DFT results

| Crystal | Space group | System | Functional | Remark | Result |
|---|---|---|---|---|---|
| hydroxylated m-HfO2(-111) termination (per nm²: 2.3 terminal OH, 2.3 μ-OH, 2.3 H2O) | - | Hf atom (bonded to 4 Cl, and to 2 O of the surface) of intact adsorbed HfCl4, 0.76 nm⁻² coverage | PBEsol ΔSCF on r2SCAN+rVV10 geometries | its lab check passed, but had no case like this; a bond of the surface opens; less sure for a transition metal in a compound | core-level Hf 4f7/2 binding-energy shift (relative to the substrate's own line) 1.02 eV |
| Cl on O's site in amorphous In-Zn oxide (In:Zn = 1:5) | - | - | DD-PBE0 | a learned potential made the glass; not checked against measurements; some sites trap no further electrons; some of its traps are shallow in r2SCAN, and may ionise in a larger cell | standard deviation over sites of the transition level (+1/-1) 0.50 eV |
| hydroxylated Al2O3(0001) of the α phase, with 15.3 bridging OH groups per nm² | - | reaction O-H* + (O)2SiH2* → (O)3SiH* + H2 (later ligand exchange; following O-H* + SiH2Cl2 → O-SiH2Cl* + HCl and then O-H* + O-SiH2Cl* → (O)2SiH2* + HCl; the grafted Si is bonded to two O of the surface), A_cell = 1.37 nm² | transition-state theory on rev-vdW-DF2//r2SCAN+rVV10 | r2SCAN+rVV10 missed its lab check on barriers | log10 of the rate constant of crossing the barrier in s⁻¹ (100 °C) -2.3; log10 of the rate constant of crossing the barrier in s⁻¹ (200 °C) 0.8; log10 of the rate constant of crossing the barrier in s⁻¹ (300 °C) 2.9; log10 of the rate constant of crossing the barrier in s⁻¹ (400 °C) 4.3 |
| cobalt disilicide | Fm-3m | added Cu atom, having replaced one Co by kick-out, that Co pushed off its site | r2SCAN + defect scattering theory | not checked against measurements; less reliable, as a host atom has left its site | residual resistivity in the dilute limit 9.96 μΩ cm per at.% |
| vanadium aluminum carbide | P6_3/mmc | Mn diffusion by exchange with a vacancy, Al-site substitutional–vacancy pair, vacancy also on the Al site | optB86b-vdW on r2SCAN geometries | - | magnetic moment of Mn (in the lowest state) 2.91 μB |
| amorphous GaZnO_x (Ga/Zn = 2/1) | - | Ga atom (bonded to 4 O at 1.83 to 1.87 Å) (the highest in coupling of 3 such), quenched, defect-free, sample ID 6 | r²SCAN | such values missed their lab check; a learned potential made the glass | quadrupole coupling C_Q of ⁷¹Ga 7.3 MHz; field-gradient asymmetry η 0.81 |
| amorphous InGaO_x (In/Ga = 1/5) | - | Ga atom (bonded to 4 O; 3.50 Å from the defect) at interstitial H (charge -1; as H on metal; nearest metals Ga at 1.6 Å, Ga at 2.9 Å, In at 3.4 Å, In at 3.4 Å and Ga at 3.5 Å) | r²SCAN | such values missed their lab check; a learned potential made the glass; usually not the lowest form at this charge | quadrupole coupling C_Q of ⁷¹Ga 12.3 MHz; field-gradient asymmetry η 0.65 |
| gas-phase dissociative electron attachment e⁻ + Ti(NMe2)3(OSiH3) → Ti(NMe2)3⁻ + SiH3O | - | - | r2SCAN-D4//ωB97X-D3(BJ) | not checked against measurements; a ground state's spin is unsure | thermochemical threshold energy at 0 K 5.37 eV |
| Si vacancy with added 3 H near the interface of amorphous SiO2 on amorphous InGaZnO4 | - | 1.8 Å from interface 1 on the amorphous SiO2 side | r²SCAN | one site in one model; includes a wider rearrangement of the stack; an unsure charge correction; the same calculation in HSE06 missed its lab check | transition level above valence band of amorphous InGaZnO4 (+1/-1) 0.40 eV |
| amorphous InZnO_x (In/Zn = 2/1) | - | O atom (bonded to 2 In and 2 Zn; 2.92 Å from the defect) at interstitial H (charge -1; as H on metal; nearest metals Zn at 1.8 Å, In at 1.9 Å, Zn at 2.3 Å, Zn at 2.9 Å and In at 3.5 Å) | LAK on r2SCAN geometries | such values missed their lab check; a learned potential made the glass; usually not the lowest form at this charge | quadrupole coupling C_Q of ¹⁷O -0.74 MHz |
| (101)-oriented alpha-cristobalite SiO2 with 4.9 Q3 Si-OH surface sites per nm² | - | gain peak (mostly the O-H stretch of weakly hydrogen-bonded OH bonded to Si; the lower in wavenumber of 2 such) in the infrared difference spectrum (after less before, reacting groups only, field normal to the surface, 20 cm-1 line width) of the step La-O-H* + HfCl4 → La-O-HfCl3* + HCl (earlier: LaCp3 binds at O-H and loses Cp as CpH, then H2O replaces the grafted group's Cp with OH, releasing CpH (twice)), 1.6 nm² per periodic cell | r2SCAN+rVV10 | such values missed their lab check in r2SCAN+rVV10; other bonds also changed, which the equation doesn't show; the product may have lower forms | harmonic wavenumber 3690 cm-1 |
| amorphous oxide with a metal composition of In:Ga:Zn = 3:2:1 | - | O atom (neighbours Ga at 1.82 Å (which has 4 O), In at 2.11 Å (6 O), In at 2.22 Å (6 O)), quenched, defect-free, sample ID 7 | LAK ΔSCF on r2SCAN geometries | not checked against measurements; a learned potential made the glass | core-level O 1s binding-energy shift (relative to its element's mean in the defect-free film) 0.15 eV |
| cubic Y2O3 | Ia-3 | Cl on O's site, charge -1, spin 1, about C1 symmetry, nucleus: Y with 6 O at 2.23 to 2.36 Å, 5.45 Å from the atom with the most spin | DD-PBE0 on HSE06 geometries | hardly checked against measurements for such a metal; the orbital term is left out, and may be large; the isotropic part lacks core polarization | isotropic ⁸⁹Y hyperfine coupling a -9.66 MHz; axial ⁸⁹Y hyperfine coupling b (A∥ = a + 2b) -1.34 MHz |
| diamond-cubic germanium | Fd-3m | Bi_Ge–V_Ge complex, at the measured lattice, charge -2, spin 1/2, about Cs symmetry, nucleus: Ge with 4 Ge at 2.45 to 2.46 Å, 4.24 Å from the atom with the most spin, mean of 2 alike | DD-PBE0 on HSE06 geometries | probably depends on the cell's size; sensitive to the k-mesh | net spin on the atom (in its Voronoi cell) 0.017 electrons |
| surface reaction IrO(CH2CHCHCH2)_ads → Ir(CH2CHCHCH2)_ads + O_ads on single-crystal Ir(100) | - | - | rev-vdW-DF2 | this method missed its lab check | activation barrier from the adsorbed reactant 0.64 eV |
| β-gallium(III) oxide | C2/m | Ca_Ga–Zr_Ga complex, most favourable atomic arrangement for each defect charge | HSE | the supercell may bias an open shell's anisotropy; not checked against measurements | lowest principal value of the elastic dipole (positive if it expands the crystal) (charge +1, Fermi level at the valence band top) 20.6 eV; middle principal value of the elastic dipole (positive if it expands the crystal) (charge +1, Fermi level at the valence band top) 25.6 eV; highest principal value of the elastic dipole (positive if it expands the crystal) (charge +1, Fermi level at the valence band top) 28.7 eV |
| interface-adjacent H interstitial in the HfO2/GaN(0001) heterostructure | - | 1.2 Å into the GaN from interface 1, the Ga face, (0001), of GaN against HfO2, bonded to 1 N at charge +1, bonded to 1 Ga + 1 Hf at charge -1, Fermi level at the VBM of GaN, against H2 molecules | r²SCAN | one site in one model; includes a wider rearrangement of the stack; the H stays a proton, with its electrons on the stack's own atoms; not checked against measurements | formation energy (charge 0) 1.82 eV |
| elementary step SiH3CH3* → SiH2CH3* + H* on NiSi(111) (Ni/Si termination, CH3 precoverage 5.2 nm⁻²) | - | slab cell with a surface area of 1.16 nm² | rev-vdW-DF2 | this method missed its lab check on clean surfaces' barriers; DFT didn't follow the whole path | activation barrier from the adsorbed reactant 0.53 eV; reverse activation barrier from the separately adsorbed products 0.60 eV; energy of the transition state less that on the clean surface, both relative to the gas 0.46 eV |
| pristine (110) face of NiAl | - | ordered monolayer of the phosphonic acid C11H25O4P (R-PO(OH)2 → RPO3H* + ½ H2, R = 11-hydroxyundecyl) | rev-vdW-DF2 | not checked against measurements; a small difference, which magnifies errors | reaction energy per added molecule (on going from 3.46 to 4.33 per nm², negative if favourable) -3.9 eV |
| HfO2:(La,Ta) in the polar Pca2₁ phase, on 6.25% and 6.25% of cation sites respectively | - | (001)-oriented film at 0% epitaxial strain, biaxial, one Hf28La2Ta2O64 special quasirandom structure, uniform switching through the Pbcm phase, oxygen ions passing through the cation planes | HSE06 on r2SCAN+rVV10 geometries | - | theoretical band gap (at the transition state) 5.22 eV |
| bromine transfer to the surface (NbBr5* → NbBr4* + Br*) on Si-terminated NbSi2(10-12) with an initial Si adatom density of 13.7 nm⁻² | - | slab cell with a surface area of 1.53 nm² | optB88-vdW//rev-vdW-DF2 | the same calculation in rev-vdW-DF2 missed its lab check on clean surfaces' barriers; the layer has a lower arrangement that the search missed; the barrier may be too high, as the path starts above the reactants' lowest state; the surface itself rearranges | energy of the transition state relative to the gas-phase reactant -1.49 eV |
| SiCl3F* → SiCl2F* + Cl* on Si-terminated HfSi(210) (b < c < a) | - | - | rev-vdW-DF2 | not checked against measurements | reaction energy (each species adsorbed separately) -2.15 eV |
| SrO-terminated tetragonal SrTiO3(001), initially clean, with 7.4 HBr nm⁻² adsorbed | - | reaction HBr(g) → HBr(surface, split or whole), 1.21 nm² slab cell | RPA@PBEsol//r2SCAN+rVV10 | not checked against measurements; a rebuilt layer, which a real surface needn't reach | mean reaction energy (from zero up to this coverage) -1.88 eV |
| decomposition of Si3H8* to SiH3SiH2* + SiH3* on t-MoSi2(112) with Si termination and a precoverage of 4.0 N(CH3)2/nm² | - | slab cell with a surface area of 1.24 nm² | harmonic transition-state theory on RPBE//rev-vdW-DF2 | only an estimate, as no saddle converged | log10 of the reaction probability per collision from the gas (300 °C, if the layer doesn't block it) -30.4 |
| MoN | Pnma | dissolved Fe, rich limits set by the pure elements or spontaneous vacancies, ignoring other compounds | PBEsol on r2SCAN geometries | the same calculation in r2SCAN missed its lab check; the perfect host can distort, which makes this less sure; this route is in doubt | equilibrium activation energy of diffusion by Mo vacancies, from its most stable site (Mo-rich) 3.51 eV; equilibrium activation energy of diffusion by Mo vacancies, from its most stable site (N-rich) 2.44 eV |
| ordered Ga0.875Al0.125As | F-43m | Zn_i center, ordered alloy | r²SCAN | - | Bader charge of the Zn atom (defect charge +2) 0.65 e; Bader charge of the Zn atom (defect charge +1) 0.35 e |
| protonolysis reaction GeCl4(g) + CH3CH(CH3)OH(g) → GeCl3OCH(CH3)2(g) + HCl(g) | - | - | PW6B95-D3(BJ)//ωB97X-D3(BJ) | - | reaction enthalpy at 298 K 16.3 kJ/mol |
| amorphous GaZnO_x (Ga/Zn = 1/5) | - | O atom (bonded to 1 Ga and 3 Zn at 1.87 to 2.12 Å), quenched, defect-free, sample ID 4 | r²SCAN | such values missed their lab check; a learned potential made the glass | quadrupole coupling C_Q of ¹⁷O -3.02 MHz; field-gradient asymmetry η 0.21 |
| wurtzite Al0.67Sc0.33N(0001) film sandwiched between two Pt(111) electrodes under short-circuit boundary conditions | - | 8 cation planes thick, ordered alloy with zigzag chains of the rarer cation, fcc Pt strained to fit the film, abrupt single-domain model, polarized from bottom to top, with one N vacancy in the outermost layer at the bottom interface, one per 55 Å², neutral cell, planes counted from the interface that the polarization points away from | r2SCAN+rVV10 | not checked against measurements | out-of-plane polar cation-anion offset in cation plane 1 0.36 Å; out-of-plane polar cation-anion offset in cation plane 2 0.51 Å; out-of-plane polar cation-anion offset in cation plane 3 0.52 Å; out-of-plane polar cation-anion offset in cation plane 4 0.52 Å; out-of-plane polar cation-anion offset in cation plane 5 0.52 Å; out-of-plane polar cation-anion offset in cation plane 6 0.51 Å |
| MoH2Cp2 adsorbed on Mo(110) precovered with 6.8 O per nm² | - | 1.75 nm² cell | rev-vdW-DF2 | this method missed its lab check on clean surfaces; an adsorbate's ring lies on the surface, and has nearly left its metal; an adsorbed state may be short-lived; it may split as it lands | change in adsorption energy from the clean surface (positive if weaker) 0.67 eV |
| m-ZrO2 (001) slab in vacuum (P21/c, 6 cation layers) | - | 2×1 in-plane supercell, bare slab, 2 Nd replacing Zr plus 1 O vacancy in a 54 Å² cell, dopants in the film's middle layers | PBEsol on r2SCAN+rVV10 geometries | not checked against measurements; the doped film is only metastable; includes a rearrangement of a face | solution energy (taking up hexagonal Nd2O3 and giving off monoclinic ZrO2) 0.294 eV per Nd; magnitude of the change on doping in the vacuum-level step 0.51 eV |
| O vacancy in amorphous In–Sn–Zn–O with a cation ratio In:Sn:Zn of 1:1:1 | - | averaged over sites | HISS | a learned potential made the glass; not checked against measurements; leaves out sites that trap nothing, so probably too deep for the whole film; some of its traps are shallow in r2SCAN, and may ionise in a larger cell | transition level below conduction band (+2/0) -0.10 eV; transition level below conduction band (+2/0, after any downhill hop at each charge) -0.21 eV; transition level below conduction band (+2/0, with both charges kept at one site) 0.21 eV |